Computed values

crystal	case	functional	remark	ΔE_rxn (electronic) [eV]	Gibbs free energy of reaction at 200 °C and 1 bar partial pressure of each gas [eV]	Gibbs free energy of reaction at 300 °C and 1 bar partial pressure of each gas [eV]	Gibbs free energy of reaction at 400 °C and 1 bar partial pressure of each gas [eV]
reaction MoO2(acac)2(g) + 3 BH3(g) → Mo(s) + 2 CH2CCHCCH(g) + 3 BH2OH(g) + 3 H2O(g)	acac: acetylacetonate	rev-vdW-DF2	this method missed its lab check, putting depositions too far uphill	4.14	0.58	-0.15	-0.87